Calculated properties

## barium silver sulfide BaAg$_2$S$_2$ (I4/mmm)
PET-OMAD-S (machine-learned potential) results
bulk modulus: 61 GPa

## scandium rhodium germanide Sc$_2$Rh$_3$Ge (R$\bar{3}$m)
MACE-MPA-0 (machine-learned potential) results
bulk modulus: 145 GPa

## Y$_2$SSe$_2$ (Immm)
PET-OMAD-S (machine-learned potential) results
bulk modulus: 54 GPa

## ZnAg$_2$GeS$_2$Se$_2$ (Fmm2)
PET-OMAD-S (machine-learned potential) results
bulk modulus: 62 GPa

## cobalt rhodium oxide CoRh$_3$O$_8$ (R$\bar{3}$m)
rVV10 results
remark: doubtful
bulk modulus: 81 GPa

## MgHgTe2 (Cm)
SevenNet-0 (machine-learned potential) results
bulk modulus: 35 GPa

## AuCdI3 (C2/m)
HSE06+D3(BJ) results
bulk modulus: 25 GPa

## Ba₂AgCuAs₂ (P6̄m2)
GGA-PBEsol results
bulk modulus: 56 GPa

## K2LiTlI4 (P2/m)
PET-OMat-S (machine-learned potential) results
bulk modulus: 11 GPa

## yttrium gallium aluminum arsenide YGa$_2$AlAs$_4$ (I$\bar{4}$2m)
GGA-PBEsol results
bulk modulus: 62 GPa

## Pd-Pt-Ag compound PdPt$_3$Ag$_4$ (C222)
EAM (force field) results
bulk modulus: 189 GPa

## Cd-Ag-Bi compound CdAgBi (P6$_3$mc)
rev-vdW-DF2 results
bulk modulus: 51 GPa